DFT results

monoclinic ordered Al1.5Ga0.5NP (#6) by PBEsol -> average nearest-neighbor distance for gallium atoms 2.029 Å, average nearest-neighbor distance for aluminum atoms 1.916 Å
In2Al2Ga4As5N3 (Pm) by r²SCAN -> average nearest-neighbor distance for gallium atoms 2.062 Å, average nearest-neighbor distance for aluminum atoms 1.891 Å
monoclinic Ga2AlBNP3 (#6) by PBEsol -> average nearest-neighbor distance for gallium atoms 2.012 Å, average nearest-neighbor distance for aluminum atoms 1.892 Å